HSE06 predicts that oxygen-vacancy–nitrogen complex near the interface of an amorphous Al2O3 film on amorphous InGaZn4O7 (1.0 Å into the a-InGaZn4O7 from interface 1) (remark: one site in one model; shallow levels aren't counted; includes a wider rearrangement of the stack) has a stable charge state at the a-InGaZn4O7 VBM of 3 e and a stable charge state with the Fermi level at the conduction band minimum of a-InGaZn4O7 of -1 e.